- Al3Br2GaP2, freestanding sheet: PBEsol (remark: doubtful: the cell and its end members may not have kept one structure) ΔE_mix vs. isostructural 2D Al2PBr and 2D Ga2PBr -22.32 meV/atom